Calculated properties

| formula | symmetry | case | functional | remark | result | experiment |
|---|---|---|---|---|---|---|
| α-Si3N4 | P31c | interstitial Au | hybrid DFT (HSE06) | a lower state may be missing; spin-orbit coupling matters here, and is left out; less sure for a partly filled d or f shell; the carriers may be the host's own; a charge may not be stable; the host's gap may be too narrow; this method missed its lab check | (-1/-3) charge transition level above the VBM 5.81 eV; (-1/-3) charge transition level below the CBM 0.32 eV | - |
| vacancy of W in free-standing monolayer WS2 (2H) under 2% biaxial compression | - | - | r²SCAN+rVV10 + spin-orbit coupling | such values missed their lab check | (+1/0) charge transition level above the VBM -0.34 eV; (+1/0) charge transition level below the CBM 2.10 eV; ε(+1/0) − E_vac -5.99 eV; (0/-1) charge transition level above the VBM 0.96 eV; (0/-1) charge transition level below the CBM 0.80 eV; ε(0/-1) − E_vac -4.69 eV | - |
| tetragonal perovskite BTO | - | Ge substitutional on Ba | r²SCAN with HSE06 band edges | the perfect host is probably unstable at 0 K; a charge may not be stable; the host's gap is unsure | (+2/+1) charge transition level above the VBM 1.53 eV; (+2/+1) charge transition level below the CBM 1.78 eV; (+1/0) charge transition level above the VBM 1.74 eV; (+1/0) charge transition level below the CBM 1.57 eV | - |
| zinc telluride (ZnTe) | - | Si substitutional on Zn | hybrid DFT (HSE06) | spin-orbit coupling matters here, and is left out; a charge may not be stable | (+2/+1) charge transition level above the VBM 0.99 eV; (+2/+1) charge transition level below the CBM 1.33 eV; (+1/0) charge transition level above the VBM 1.06 eV; (+1/0) charge transition level below the CBM 1.27 eV | - |
| HfSiO4 | I41/amd | B on Si's site | hybrid DFT (HSE06) | a charge may not be stable; the carriers may be the host's own; the host's gap may be too narrow; not checked against measurements | (+1/0) charge transition level above the VBM 1.05 eV; (+1/0) charge transition level below the CBM 6.17 eV | - |
| gallium phosphide (GaP) | - | Ta in an interstitial position | G0W0@r²SCAN + r²SCAN relaxation energies | a lower state may be missing; spin-orbit coupling matters here, and is left out; less sure for a partly filled d or f shell; not converged with the cell's size; not checked against measurements | (0/-1) charge transition level above the VBM 2.03 eV | - |
| ceria (CeO2) | Fm-3m | N on O's site | hybrid DFT (HSE06) | r2SCAN misplaces the host's 4f levels; the host's gap may be too narrow; not checked against measurements | (+4/+2) charge transition level above the VBM 1.66 eV; (+4/+2) charge transition level below the CBM 1.97 eV | - |
| beta-gallium(III) oxide | C2/m | Ti–O defect pair (Ti_Ga–O_i), in its lowest form at each charge | DFT (r2SCAN) | not checked against measurements | (+1/-1) charge transition level above the VBM 1.53 eV; rate of change with pressure of ET − EV for the (+1/-1) level 15 meV/GPa; d[EC − ε(+1/-1)]/dP 30 meV/GPa | - |
| aluminum antimonide (AlSb) | - | Cr in an interstitial position | DD-RSH-CAM | a lower state may be missing; spin-orbit coupling matters here, and is left out; a less sure level; may be too deep; less sure for a partly filled d or f shell; a charge may not be stable; this method missed its lab check | (+1/0) charge transition level above the VBM 1.53 eV; (+1/0) charge transition level below the CBM 0.26 eV | - |
| P adsorbed on free-standing single-layer h-BN | - | - | r²SCAN+rVV10 | such values missed their lab check | (+1/0) charge transition level above the VBM 0.31 eV; ε(+1/0) − E_vac -5.73 eV; (0/-1) charge transition level above the VBM 3.52 eV; ε(0/-1) − E_vac -2.52 eV | - |
| HZO (HfZrO4) | Pc | H–O defect pair (H_i–O_i), an ordered alloy, in its lowest form at each charge | DD-r²SCAN | not checked against measurements | (+1/-1) charge transition level above the VBM 2.28 eV; rate of change with pressure of ET − EV for the (+1/-1) level 5 meV/GPa; d[EC − ε(+1/-1)]/dP 9 meV/GPa | - |
| N_O defect in a-In-Zn-O (In/Zn = 1/1) | - | mean over sites | DFT (r2SCAN) | a learned potential made the glass; not checked against measurements, and a related check on crystals missed | (+1/-1) charge transition level above the VBM 0.56 eV | - |
| cubic Y2O3 | Ia-3 | Cl on O's site, in its lowest form at each charge | DFT (r2SCAN) | not checked against measurements | (0/-1) charge transition level above the VBM 4.37 eV; rate of change with pressure of ET − EV for the (0/-1) level 17 meV/GPa; d[EC − ε(0/-1)]/dP 10 meV/GPa | - |
| aluminum nitride (AlN) | - | C substitutional on N | hybrid DFT (HSE06) | the host's gap may be too narrow; not checked against measurements | (+1/0) charge transition level above the VBM 0.68 eV; (+1/0) charge transition level below the CBM 4.92 eV; (0/-1) charge transition level above the VBM 1.67 eV; (0/-1) charge transition level below the CBM 3.93 eV | - |
| C | Fd-3m | Pb on C's site | r²SCAN with HSE06 band edges | spin-orbit coupling matters here, and is left out; not converged with the cell's size; the host's gap may be too narrow | (+1/0) charge transition level above the VBM 0.56 eV; (+1/0) charge transition level below the CBM 4.74 eV | - |
| amorphous AlN with one added Ru atom | - | mean over cells' lowest sites | DD-PBE0 on r²SCAN geometries | not checked against measurements; a learned potential made the glass | (+2/+1) charge transition level above the VBM 1.43 eV; (+1/0) charge transition level above the VBM 1.90 eV; (0/-1) charge transition level above the VBM 2.70 eV | - |
| B20 ruthenium monosilicide | - | H substitutional on Si | hybrid DFT (HSE06) | an unsure finite-size correction; spin-orbit coupling matters here, and is left out; may be too deep; a level near a band edge may be too shallow; a less sure level; a charge may not be stable; this method missed its lab check | (-1/-2) charge transition level above the VBM 0.16 eV; (-1/-2) charge transition level below the CBM 0.59 eV; (-2/-3) charge transition level above the VBM 0.25 eV; (-2/-3) charge transition level below the CBM 0.50 eV | - |
| adsorbed S atom on suspended monolayer SnS with the puckered, black-phosphorus-like structure | - | - | r²SCAN+rVV10 | one charge is never the lowest in HSE06 (negative U); such values missed their lab check | (-1/-2) charge transition level above the VBM 1.54 eV; (-1/-2) charge transition level below the CBM 0.33 eV; ε(-1/-2) − E_vac -3.42 eV | - |
| cubic cadmium sulphide | F-43m | Cu substitutional on Cd | hybrid DFT (HSE06) | less sure for a partly filled d or f shell; this method missed its lab check | (0/-1) charge transition level above the VBM 1.01 eV; (0/-1) charge transition level below the CBM 1.10 eV | CdS (P63mc): defect level above the valence band = 1 eV (for Cu, acceptor, on Cd site), defect level above the valence band = 1 eV (for Cu, acceptor) |
| tetragonal PTO | P4mm | Cr in an interstitial position | hybrid DFT (HSE06) | a lower state may be missing; a less sure level; less sure for a partly filled d or f shell; the host's gap is unsure; this method missed its lab check | (+3/+2) charge transition level above the VBM 0.83 eV; (+3/+2) charge transition level below the CBM 2.32 eV | - |
| cubic scandia | Ia-3 | S substitutional on O | DD-RSH-CAM | the host's gap may be too wide | (+4/+2) charge transition level above the VBM 2.41 eV; (+4/+2) charge transition level below the CBM 4.87 eV; (+2/0) charge transition level above the VBM 2.85 eV; (+2/0) charge transition level below the CBM 4.42 eV | - |
| free-standing 1T-ZrS2 monolayer with Se at the S site | - | - | hybrid DFT (HSE06) | the defect holds the carrier little better than the perfect sheet does; no stable state was found at the charge between them; a charge is only barely stable; such values missed their lab check | (+2/0) charge transition level above the VBM 0.09 eV; (+2/0) charge transition level below the CBM 1.97 eV; ε(+2/0) − E_vac -7.02 eV | - |
| Cl substituting for Zr in an isolated β-ZrNCl monolayer | - | - | r²SCAN+rVV10 | the same atoms are lower as another defect; an unsure charge correction; such values missed their lab check | (+2/+1) charge transition level above the VBM -0.14 eV; (+2/+1) charge transition level below the CBM 2.33 eV; ε(+2/+1) − E_vac -7.09 eV | - |
| N on As's site in free-standing monolayer arsenene (buckled honeycomb) | - | - | hybrid DFT (HSE06) | depends on the cell's size; such values missed their lab check | (0/-1) charge transition level above the VBM 2.41 eV; (0/-1) charge transition level below the CBM -0.13 eV; ε(0/-1) − E_vac -3.45 eV | - |
| Al7BN8 | Cm | Zr on Al's site, an ordered alloy, on the 4b site with 4 N neighbours at a mean 1.90 Å | G0W0@r²SCAN + r²SCAN relaxation energies | less sure for a partly filled d or f shell; the host's gap may be too narrow; not converged with the cell's size; not checked against measurements | (+1/0) charge transition level above the VBM 4.10 eV; (0/-1) charge transition level above the VBM 4.49 eV | - |
| an extra Ru atom in amorphous GeSe2 | - | mean over cells' lowest sites | HSE06 on r²SCAN geometries | not checked against measurements; a learned potential made the glass; the guest binds to a flaw of the glass in some cells; charge or spin leaves the guest in some cells; inside a band | (+3/+2) charge transition level above the VBM -0.53 eV | - |
| 1T-HfS2 | P-3m1 | interstitial O | r²SCAN+rVV10 with HSE06 band edges | a lower state may be missing | (0/-2) charge transition level above the VBM 1.35 eV; (0/-2) charge transition level below the CBM 0.50 eV | - |
| m-zirconium dioxide | - | Tc substitutional on Zr, in its lowest form at each charge | DFT (r2SCAN) | not checked against measurements | (0/-1) charge transition level above the VBM 3.34 eV; rate of change with pressure of ET − EV for the (0/-1) level 17 meV/GPa; d[EC − ε(0/-1)]/dP -16 meV/GPa | - |
| N_S in free-standing monolayer penta-PdS2 | - | - | hybrid DFT (HSE06) | a charge is only barely stable; such values missed their lab check | (+1/0) charge transition level above the VBM 0.08 eV; (+1/0) charge transition level below the CBM 2.10 eV; ε(+1/0) − E_vac -6.12 eV | - |
| YAG (YAG) | Ia-3d | P in an interstitial position | hybrid DFT (HSE06) | a lower state may be missing; the host's gap may be too narrow; this method missed its lab check | (+3/+1) charge transition level above the VBM 4.01 eV; (+3/+1) charge transition level below the CBM 2.28 eV; (+1/-1) charge transition level above the VBM 4.38 eV; (+1/-1) charge transition level below the CBM 1.91 eV | - |
| rhombohedral YOF | R-3m | C on Y's site | G0W0@r²SCAN + r²SCAN relaxation energies | the host's gap may be too narrow; not converged with the cell's size; not checked against measurements | (+1/-1) charge transition level above the VBM 5.03 eV | - |
| 2H-WSe2 | P63/mmc | interstitial As | DD-RSH-CAM | a charge may not be stable; a lower state may be missing; may be too deep; a less sure level; this method missed its lab check | (+2/0) charge transition level above the VBM 0.13 eV; (+2/0) charge transition level below the CBM 1.38 eV | - |